DFT results

| crystal | case | theory | remark | result |
|---|---|---|---|---|
| AlN(10-10) with one NH2 adsorbed at each top-layer Al site and one H at each top-layer N site | Si atom (in ClH2Si; bonded to 2 H and Cl, and to 2 N of the surface) of the adsorbed product of the step N-H* + SiH2Cl2 → N-SiH2Cl* + HCl, adsorption density 1.08 nm⁻² | PBEsol ΔSCF on r2SCAN+rVV10 geometries | not checked against measurements; the product may have lower forms | Si 2p3/2 core-level shift relative to Si bonded to 2 H and 2 Cl in gas-phase SiH2Cl2 -3.74 eV |
| clean (110) surface of RuAl | C atom (in C2CoNO3; bonded to O and Co, and to 2 Ru and Al of the surface) of reacted Co(CO)3(NO) (split into C2CoNO3 (on Al and Ru) and CO (on Ru)), adsorption density 1.00 nm⁻² | RPBE ΔSCF on r2SCAN+rVV10 geometries | not checked against measurements; other products may be lower | C 1s CLS with the bare substrate's work function added, vs. gaseous Co(CO)3(NO) (C site bonded to O and Co) -3.65 eV |
| reaction CoCp(CO)2* + O* → Co(cyclo[CCHCHCHCH])(CO)2* + OH* on Co(0001) | - | harmonic transition-state theory on rev-vdW-DF2 | this method missed its lab check on barriers | log10 of the forward rate constant in site⁻¹ s⁻¹ at 200 °C and unit coverages 1.4; log10 of the forward rate constant in site⁻¹ s⁻¹ at 300 °C and unit coverages 3.4; log10 of the forward rate constant in site⁻¹ s⁻¹ at 400 °C and unit coverages 4.9; log10 k_b (s⁻¹ per site, unit coverages) at 300 °C 4.2 |
| gas-phase dissociative ionization e⁻ + MeN=CH2 → H2CN + CH3⁺ + 2 e⁻ | parent molecule: N-methylmethanimine | ωB97M-V//ωB97X-D3(BJ) | - | thermochemical threshold at 0 K 12.81 eV |